Simulation summary

1. Se vacancy filled by NO in a freestanding 2H-WSe₂ monolayer: DFT-HSE06 (remark: a lower bound, as the guest's own compounds aren't counted; not checked against measurements) zero-charge formation energy under tungsten-rich conditions, with nitrogen from N₂ gas and oxygen from O₂ gas 0.56 eV, zero-charge formation energy under selenium-rich conditions, with nitrogen from N₂ gas and oxygen from O₂ gas 1.54 eV
2. C on S's site beside C on S's site in the same plane in free-standing monolayer 2H-MoS2: rev-vdW-DF2 (remark: a lower bound, as the guest's own compounds aren't counted; not checked against measurements) ΔH_f of the neutral defect, Mo-rich, C referenced to graphite 4.75 eV, ΔH_f of the neutral defect, S-rich, C referenced to graphite 7.43 eV